Computed values

| Compound | Space group | Theory | Result |
|---|---|---|---|
| tetragonal KMg4Bi3 intermetallic | No. 123 | r²SCAN+rVV10 shifted to the HSE06 gap | refractive index in the long-wavelength limit 3.30; optical dielectric constant 10.9; real part of the complex refractive index at 589 nm 4.33; long-wavelength Δn 0.191; birefringence (λ = 589 nm) 0.610; photon energy at which the direct absorption coefficient reaches 1 μm⁻¹ 1.22 eV |
| orthorhombic La2Au4Al3 intermetallic | No. 64 | r²SCAN | shortest Au–Al bond length 2.62 angstrom; shortest La–Au bond length 3.13 angstrom |
| monoclinic silver ruthenium fluoride (Ag3RuF6) | No. 14 | r²SCAN | average Bader volume of Ag 18.2 Å³; average Bader volume of Ru 12.0 Å³; average Bader volume of F 12.5 Å³ |
| quadruple perovskite CaCu3Mn4O12 | No. 204 | r²SCAN+U | Cu 3d orbital occupancy per atom 9.2; occupied Cu 3d band center relative to the valence band maximum -3.37 eV; Mn 3d orbital occupancy per atom 4.8; occupied Mn 3d band center relative to the valence band maximum -4.44 eV; O 2p orbital occupancy per atom 5.0; occupied O 2p band center relative to the valence band maximum -3.34 eV |